Calculated properties

| Crystal | Space group | System | Theory | Remark | Result |
|---|---|---|---|---|---|
| gas-phase formation of SnH(CH<sub>3</sub>)<sub>3</sub> and BH<sub>2</sub>CH<sub>3</sub> from Sn(CH<sub>3</sub>)<sub>4</sub> and BH<sub>3</sub> via ligand exchange | - | - | r²SCAN-D4//ωB97X-D3(BJ) | not checked against measurements | 298 K reaction enthalpy -35.6 kJ mol⁻¹ |
| gaseous Cr(OAc)3 | - | name: tris(acetato)chromium | binary-encounter-Bethe (BEB) theory on G0W0 levels//ωB97X-D3(BJ) | not checked against measurements | electron collisional ionisation rate coefficient in a Maxwellian plasma with kT_e = 2 eV 3.2e-16 m³/s; electron collisional ionisation rate coefficient in a Maxwellian plasma with kT_e = 3 eV 3.3e-15 m³/s; electron collisional ionisation rate coefficient in a Maxwellian plasma with kT_e = 5 eV 2.6e-14 m³/s; electron collisional ionisation rate coefficient in a Maxwellian plasma with kT_e = 10 eV 1.5e-13 m³/s |
| V_Ga near the interface of SiO<sub>2</sub> on the polar faces of GaN | - | 1.2 Å into the GaN from interface 2, the N face, (000-1), of GaN against SiO2, at a site bonded to 4 N, Fermi level at the VBM of GaN, against α-Ga | HSE06 | one site in one model; the defect moves or rebonds away from this site; not converged with the cell's size; an unsure charge correction; a hybrid's energy for a metal is a doubtful reference; not checked against measurements | E<sub>f</sub> (q = -3) 11.84 eV |
| a-SiO<sub>2</sub> (4.1 OH/nm²) | - | band of the bend of OH bonded to Si (mixed with the motion of the slab's own bonds; the 3rd highest in wavenumber of 3 such; one mode per cell) at the reacting site before the step O-H* + SiMe3(OEt) → O-SiMe2(OEt)* + CH4, cell area 1.5 nm² | rev-vdW-DF2 | not checked against measurements; one small patch, and a learned potential made the glass; less sure, as it couples to atoms that were held | per-cell infrared absorption intensity for light polarized normal to the surface 15 km/mol |
| Ru(acac)3 adsorbed on Ru(10-15) precovered with 4.1 CH3 per nm² | - | 1.69 nm² cell, acac: acetylacetonate | optB88-vdW//rev-vdW-DF2 | the same calculation in rev-vdW-DF2 missed its lab check on clean surfaces | ΔE<sub>ads</sub> (negative for stable adsorption) -3.34 eV; ΔE<sub>ads</sub> relative to the clean surface (positive = weaker adsorption) 2.29 eV |
| pristine Ir(111) | - | F atom (bonded to Ta; 4.4 Å above the adsorbate-free surface's top heavy atom) of intact adsorbed TaF5, adsorbed at an areal density of 0.98/nm² | r²SCAN on r²SCAN+rVV10 geometries | - | ground-state q<sub>Bader</sub>(F) -0.60 e |
| bare Rh(111) | - | band of the symmetric Rh-Si stretch of SiH bonded to Cl and two Rh (mixed with the Si-Cl stretch of Cl bonded to Rh and Si; one mode per cell) at the reacting site before the step SiH2Cl* → SiH2* + Cl* (earlier: SiH2Cl2 dissociates at its bond to Cl), 1.0 nm² cell | r²SCAN+rVV10 | not checked against measurements | per-cell infrared absorption intensity for light polarized normal to the surface 9.8 km/mol |
| amorphous Ga<sub>2</sub>O<sub>3</sub> (a-Ga<sub>2</sub>O<sub>3</sub>) | - | O atom (bonded to 3 Ga; 3.03 Å from the defect) at interstitial H (charge -1; as a hydroxyl; nearest metals Ga at 2.4 Å, Ga at 2.4 Å, Ga at 2.9 Å, Ga at 3.3 Å and Ga at 3.4 Å) | r2SCAN | not checked against measurements; a learned potential made the glass; metals trap two of the electrons; includes a lasting rearrangement of the glass; without the cell's charged background, about 0.2 eV higher per unit of positive charge; with the core hole its sign may differ | initial-state O 1s core-level binding energy shift relative to the O average in the defect-free film 1.02 eV; O 1s binding energy shift in the initial-state approximation, relative to the same atom without the defect 0.56 eV |
| SiH<sub>2</sub>I<sub>2</sub>* → SiH<sub>2</sub>I* + I* on Si-terminated C54-TiSi<sub>2</sub>(111) with 15.4 F/nm² preadsorbed | - | surface cell area 1.36 nm² | r²SCAN+rVV10//rev-vdW-DF2 | the same calculation in rev-vdW-DF2 missed its lab check on clean surfaces' barriers; the surface itself rearranges; the layer rearranges into a lower form than its reference; the layer has a lower arrangement that the search missed; counts from the reactant's rearranged layer; the top may be too high, as its layer is in a higher form than the reactant's; may include a further rebuilding of the surface | transition-state energy relative to the adsorbed reactant 2.69 eV |
| CuAu-I ordered In<sub>0.5</sub>Ga<sub>0.5</sub>As | - | As on the Ga site (As<sub>Ga</sub>), net spin moment: 0 μB for charge +2, 1 μB for charge +1 | HSE06 + one-dimensional multiphonon theory | such values missed their lab check badly, and real capture can be far faster | electron-capture cross section of the +2 charge state at 300 K, direct multiphonon process 9.1e-14 cm²; electron-capture cross section of the +2 charge state at 150 K, direct multiphonon process 7.1e-14 cm²; electron-capture cross section of the +2 charge state at 450 K, direct multiphonon process 9.1e-14 cm²; electron trapping coefficient at 300 K via direct multiphonon emission, trap charge state +2 prior to capture 5.5e-06 cm³/s; thermal activation energy of σ<sub>n</sub> near 300 K, electron capture at q = +2 0.00 eV; hole capture cross section by direct multiphonon emission at 300 K for the defect in charge state +1 3.8e-18 cm² |
| α-Al<sub>2</sub>O<sub>3</sub> | - | Ca incorporated on the Al sublattice adjacent to a missing O atom (Ca<sub>Al</sub>–v<sub>O</sub>), charge 0, spin 1/2, about C1 symmetry, nucleus: Ca with 5 O at 2.09 to 2.44 Å, part of the defect, 3.03 Å from the atom with the most spin | DD-PBE0 on HSE06 geometries | - | C<sub>Q</sub>(⁴³Ca) -4.61 MHz; ∫(ρ↑ − ρ↓) dV over the atom's Voronoi cell 0.185 electrons |
| Ni(dmap)2 adsorbed on Ni/Si-terminated NiSi(111) precovered with 3.9 CH3 per nm² | - | 1.54 nm² cell, dmap: 1-dimethylamino-2-propoxide | optB88-vdW//rev-vdW-DF2 | the same calculation in rev-vdW-DF2 missed its lab check on clean surfaces; a bond is so stretched that an adsorbate may be little more than its pieces; an adsorbed state may be short-lived | ΔE<sub>ads</sub> relative to the clean surface (positive = weaker adsorption) 2.00 eV |
| gaseous Mo(PH3) | - | name: (phosphine)molybdenum | B2GP-PLYP-D3(BJ)//ωB97X-D3(BJ) | not checked against measurements | E(neutral) − E(anion) at the optimised anion geometry (weakly bound fragments) 0.63 eV |
| amorphous HfO2 on amorphous InGaZnO4 | - | O atom (bonded to 2 Ga at 1.91 to 2.02 Å and 2 In at 2.17 to 2.48 Å; 4.4 Å from the defect's centre; 4.4 Å into the amorphous InGaZnO4 from the interface) at an O vacancy (charge +2; 0.9 Å into the amorphous InGaZnO4 from the interface) in a stack | HSE06 ΔSCF | atoms' shifts narrowly missed their lab check; one small model of the interface; includes a wider rearrangement of the stack | ΔBE(O 1s) vs. the interior mean of defect-free amorphous InGaZnO<sub>4</sub> 0.93 eV |
| InAlP2 (P-4m2) with Si on 1.56% of the P sites (3.4×10²⁰ cm⁻³) | - | ordered alloy, periodic array of neutral dopants, at the undoped r2SCAN lattice, no spin-orbit coupling | r2SCAN | not checked against measurements | scattering potential of the dopant for valence band holes (product of cell volume and r.m.s. matrix element, wave vector change 0.48 Å⁻¹, 0.17 eV from the band edge) 200 eV Å³ |
| a-Ga-Zn-O (cation ratio Ga:Zn = 1:2) | - | O atom (bonded to 2 Ga and 2 Zn; 3.10 Å from the defect) at interstitial H (charge -1; as a hydroxyl; nearest metals Zn at 2.5 Å, Zn at 2.6 Å, Ga at 2.7 Å, Zn at 2.7 Å and Ga at 2.7 Å) | HSE06 on r²SCAN geometries | such values missed their lab check; a learned potential made the glass; metals trap two of the electrons, and in HSE06 such forms are almost never as stable as charge +1; includes a lasting rearrangement of the glass | ¹⁷O C_Q 4.21 MHz |
| rhombohedral ZnInGaO<sub>4</sub> | R3m, No. 160 | B incorporated on the O sublattice (B<sub>O</sub>), ordered supercell, O site with 3 Ga + 1 Zn neighbours, charge state +3, B relaxed off-site (interstitial–vacancy-like), free-carrier scattering excluded, direction-averaged | r²SCAN + T-matrix and Boltzmann transport | this method missed its lab check on dopants that give free carriers; the defect's scattering is probably a little low; the real, disordered material conducts heat much less well; its structure depends on the supercell's size | defect density required to reduce the lattice thermal conductivity by 10% at 300 K 9.4e+18 cm⁻³; defect density required to reduce the lattice thermal conductivity by 50% at 300 K 1.6e+20 cm⁻³ |
| amorphous multicomponent oxide with In, Ga and Zn cations in a mole ratio of 2:3:1 | - | O atom (bonded to 2 In and 2 Ga at 1.87 to 2.40 Å), quenched, defect-free, sample ID 3 | LAK on r²SCAN geometries | such values missed their lab check; a learned potential made the glass; the sign means little, as η is near 1 | ¹⁷O C_Q 2.31 MHz |
| gas-phase reaction Al(CH<sub>3</sub>)<sub>2</sub>(NH<sub>2</sub>) + NH<sub>3</sub> → Al(CH<sub>3</sub>)(NH<sub>2</sub>)<sub>2</sub> + CH<sub>4</sub> | - | - | r²SCAN-D4//ωB97X-D3(BJ) | - | 298 K reaction enthalpy -92.3 kJ mol⁻¹ |
| Ti substituting for Se in free-standing monolayer InSe | - | - | HSE06 | the same atoms are lower as another defect; not checked against measurements | neutral defect formation energy, μ_Ti from hcp Ti, μ_Se from solid Se 3.62 eV |
| O vacancy in the interface region of SiO<sub>2</sub> on relaxed Si<sub>0.25</sub>Ge<sub>0.75</sub>(001) | - | 0.0 Å deep in the a-SiO<sub>2</sub> layer measured from interface 1, bonded to 2 Si | HSE06 | one site in one model; one charge is only metastable; this method missed its lab check; includes rebonding | mass-weighted displacement ΔQ between charge states 0 and -2 9.2 amu^½ Å |
| CH<sub>3</sub>NCH<sub>2</sub> adsorbed on θ-CuAl<sub>2</sub>(101) (Al/Cu-terminated) | - | - | detailed balance with unit sticking on optB88-vdW//rev-vdW-DF2 | the same calculation in rev-vdW-DF2 missed its lab check on binding energies | desorption rate constant at 200 °C, log10(k/s⁻¹) 1.2; desorption rate constant at 300 °C, log10(k/s⁻¹) 4.1; desorption rate constant at 400 °C, log10(k/s⁻¹) 6.1 |
| clean (10-10)-oriented AlN surface | - | surface Al atom (bonded to H and 3 N; 0.1 Å below the adsorbate-free surface's top heavy atom) beside intact adsorbed SiH3(NMe2), adsorbed at an areal density of 1.08/nm² | r²SCAN ΔSCF on r²SCAN+rVV10 geometries | its lab check passed, but had no case like this; at best metastable, as a reacted form is lower | Al 2p3/2 binding energy shift relative to the substrate peak -0.15 eV; initial-state Al 2p3/2 chemical shift referenced to the substrate signal -0.17 eV; final-state contribution to the Al 2p3/2 core-level shift relative to the substrate peak 0.02 eV |
| wet-etch cleavage of the Si–P bond of SiH<sub>2</sub>(OH)–PH<sub>2</sub> (Si:P cluster model) by NH<sub>2</sub>O⁻(aq) | - | plus 3 explicit H2O, etchant conc. 1 M, proceeding associatively | LC-ωPBE-D3(BJ)/SMD//B3LYP-D4 | this method missed its lab check | product-complex free energy at 25 °C, referenced to the free reactants -69.9 kJ mol⁻¹ |